First-principles data

Task: estimate the r2SCAN meta-GGA result for NiFeV2 (P4/mmm).
Answer: V 3d PDOS at EF (states/eV/V atom) 1.39, Fe 3d PDOS at EF (states/eV/Fe atom) 0.44 and Ni 3d PDOS at EF (states/eV/Ni atom) 0.75

Q: What does r2SCAN meta-GGA give for NiCe3S6 (Cmc21)?
A: The Ce 5d PDOS at EF (states/eV/Ce atom) is 0.041, the Ce 4f PDOS at EF (states/eV/Ce atom) is 4.52, the Ni 3d PDOS at EF (states/eV/Ni atom) is 0.11 and the S 3p PDOS at EF (states/eV/S atom) is 0.048.

Task: estimate the r2SCAN meta-GGA result for ZnPt3Mg4 (I4/mmm).
Answer: Pt 5d PDOS at EF (states/eV/Pt atom) 0.19 and Zn 3d PDOS at EF (states/eV/Zn atom) 0.006

Task: estimate the r2SCAN+U result for SnCu2KF8 (P-1).
Answer: Cu 3d PDOS at EF (states/eV/Cu atom) 1.83, Sn 5s PDOS at EF (states/eV/Sn atom) 0.038, Sn 5p PDOS at EF (states/eV/Sn atom) 0.012 and F 2p PDOS at EF (states/eV/F atom) 0.082

Q: What does r2SCAN meta-GGA give for Al3Ti4Hf2N3 (C2/c)?
A: The Hf 5d PDOS at EF (states/eV/Hf atom) is 0.49, the Ti 3d PDOS at EF (states/eV/Ti atom) is 0.80, the Al 3p PDOS at EF (states/eV/Al atom) is 0.13 and the N 2p PDOS at EF (states/eV/N atom) is 0.055.

Q: What does r2SCAN meta-GGA give for Ga6RhY2 (P-3m1)?
A: The Y 4d PDOS at EF (states/eV/Y atom) is 0.86, the Rh 4d PDOS at EF (states/eV/Rh atom) is 1.07, the Ga 4s PDOS at EF (states/eV/Ga atom) is 0.065 and the Ga 4p PDOS at EF (states/eV/Ga atom) is 0.37.

Task: estimate the r2SCAN+rVV10 result for Bi2AuY (I4/mmm).
Answer: Y 4d PDOS at EF (states/eV/Y atom) 0.38, Au 5d PDOS at EF (states/eV/Au atom) 0.065, Bi 6s PDOS at EF (states/eV/Bi atom) 0.032 and Bi 6p PDOS at EF (states/eV/Bi atom) 0.44

Task: estimate the r2SCAN meta-GGA result for NbIrGa (P-62m).
Answer: Nb 4d PDOS at EF (states/eV/Nb atom) 0.54, Ir 5d PDOS at EF (states/eV/Ir atom) 0.31, Ga 4s PDOS at EF (states/eV/Ga atom) 0.011 and Ga 4p PDOS at EF (states/eV/Ga atom) 0.19

Task: estimate the r2SCAN meta-GGA result for ReEu2CaO6 (P21/c).
Answer: Ca 3d PDOS at EF (states/eV/Ca atom) 0.041, Eu 5d PDOS at EF (states/eV/Eu atom) 0.069, Eu 4f PDOS at EF (states/eV/Eu atom) 1.79, Re 5d PDOS at EF (states/eV/Re atom) 1.25 and O 2p PDOS at EF (states/eV/O atom) 0.15

Task: estimate the r2SCAN meta-GGA result for CoMnP2 (Pmn21).
Answer: Mn 3d PDOS at EF (states/eV/Mn atom) 1.29, Co 3d PDOS at EF (states/eV/Co atom) 0.72 and P 3p PDOS at EF (states/eV/P atom) 0.12

Q: What does r2SCAN meta-GGA give for Ga5Cu6Ba3 (Immm)?
A: The Ba 5d PDOS at EF (states/eV/Ba atom) is 0.63, the Cu 3d PDOS at EF (states/eV/Cu atom) is 0.14, the Ga 4s PDOS at EF (states/eV/Ga atom) is 0.044 and the Ga 4p PDOS at EF (states/eV/Ga atom) is 0.79.

Task: estimate the r2SCAN meta-GGA result for AlIr3Y2Si4 (P-4m2).
Answer: Y 4d PDOS at EF (states/eV/Y atom) 0.58, Ir 5d PDOS at EF (states/eV/Ir atom) 0.45, Al 3p PDOS at EF (states/eV/Al atom) 0.23 and Si 3p PDOS at EF (states/eV/Si atom) 0.29